First-principles data

C9H6CrO3 (space group P21/m) by HSE06 → computed least direct gap 4.24 eV, computed band gap with spin-orbit coupling 4.17 eV